Computed values

compound  case  method  remark  energy required to break the bond at T = 0 K [eV]
Ru(CO)<sub>3</sub>(NH<sub>3</sub>) → Ru(CO)<sub>3</sub> + NH<sub>3</sub> (gas phase)  -  ωB97M-V//ωB97X-D3(BJ)  not checked against measurements  1.38
gas-phase dissociation Sn(NEtMe) → Sn + NEtMe  -  r2SCAN-D4//ωB97X-D3(BJ)  not checked against measurements; an atom's spin-orbit lowering may be too small  2.40
gas-phase dissociation OEt → C2H5 + O  parent molecule: ethoxyl radical  ωB97M-V//ωB97X-D3(BJ)  not checked against measurements; a structure keeps a stray imaginary mode  4.03
BH<sub>2</sub>(NH<sub>3</sub>) → BH<sub>2</sub> + NH<sub>3</sub> (gas phase)  -  B2GP-PLYP-D3(BJ)//ωB97X-D3(BJ)  not checked against measurements  1.24
gas-phase dissociation In(SiMe3)Cl2 → InCl2 + SiMe3  -  PBE0-D3(BJ)//ωB97X-D3(BJ)  not checked against measurements  2.76
gas-phase dissociation SiF(OMe) → Si(OMe) + F  -  r2SCAN-D4//ωB97X-D3(BJ)  not checked against measurements  6.41
HfCl(OH) → Hf(OH) + Cl (gas phase)  -  CCSD(T)//ωB97X-D3(BJ)  not checked against measurements; the spin-orbit correction may lower a closed shell slightly too much  5.19
gas-phase dissociation AlMe(dmae) → Al(dmae) + CH3  dmae: 2-dimethylaminoethoxo  B2GP-PLYP-D3(BJ)//ωB97X-D3(BJ)  not checked against measurements  1.79
WClBr<sub>4</sub> → WClBr<sub>3</sub> + Br (gas phase)  -  B2GP-PLYP-D3(BJ)//ωB97X-D3(BJ)  not checked against measurements  2.28
the gas-phase dissociation Sc(OH)2 → Sc(OH) + OH  -  PBE0-D3(BJ)//ωB97X-D3(BJ)  not checked against measurements  5.14
the gas-phase dissociation ZrCl3(OCH2CF3) → ZrCl2(OCH2CF3) + Cl  -  PBE0-D3(BJ)//ωB97X-D3(BJ)  not checked against measurements  4.93
the gas-phase dissociation Mg(iPr)Cl → Mg(iPr) + Cl  -  B2GP-PLYP-D3(BJ)//ωB97X-D3(BJ)  not checked against measurements  4.77
gas-phase dissociation Zr(NMe2)2(OH) → Zr(NMe2)2 + OH  -  ωB97M-V//ωB97X-D3(BJ)  not checked against measurements; a ground state's spin is unsure; spin-contaminated  5.59
gas-phase dissociation SiH(NEt2) → SiH + NEt2  -  r2SCAN-D4//ωB97X-D3(BJ)  not checked against measurements  3.80
gas-phase dissociation Mg(OH)(OtBu) → Mg(OtBu) + OH  -  B2GP-PLYP-D3(BJ)//ωB97X-D3(BJ)  not checked against measurements  4.59
the gas-phase dissociation NbOBr → NbBr + O  -  ωB97M-V//ωB97X-D3(BJ)  not checked against measurements  7.42
FeI<sub>2</sub>(CO)<sub>4</sub> → FeI<sub>2</sub>(CO)<sub>3</sub> + CO (gas phase)  -  ωB97M-V//ωB97X-D3(BJ)  not checked against measurements; a ground state's spin is unsure  1.05
gas-phase dissociation Mn(EtCp)2 → Mn(EtCp) + EtCp  -  r2SCAN-D4//ωB97X-D3(BJ)  not checked against measurements; a ground state's spin is unsure  2.97
scission of the bond to F in gaseous CF<sub>3</sub>CF=CHF yielding CHFCFCF<sub>2</sub>  parent molecule: (Z)-1,2,3,3,3-pentafluoropropene  PBE0-D3(BJ)//ωB97X-D3(BJ)  not checked against measurements  4.80
BCl<sub>3</sub>(NH<sub>3</sub>) → BCl<sub>3</sub> + NH<sub>3</sub> (gas phase)  -  CCSD(T)//ωB97X-D3(BJ)  not checked against measurements  1.00
the gas-phase dissociation SnMe(OH)3 → SnMe(OH)2 + OH  -  r2SCAN-D4//ωB97X-D3(BJ)  not checked against measurements  3.73
gas-phase dissociation RhCp(CO)(NCMe) → Rh(CO)(NCMe) + Cp  NCMe: acetonitrile  PBE0-D3(BJ)//ωB97X-D3(BJ)  not checked against measurements  2.96
GeOCl<sub>2</sub> → GeCl<sub>2</sub> + O (gas phase)  -  CCSD(T)//ωB97X-D3(BJ)  not checked against measurements  3.43
FeCl<sub>2</sub>(CO)<sub>4</sub> → FeCl(CO)<sub>4</sub> + Cl (gas phase)  -  B2GP-PLYP-D3(BJ)//ωB97X-D3(BJ)  not checked against measurements; the double hybrid and the other functionals disagree  1.69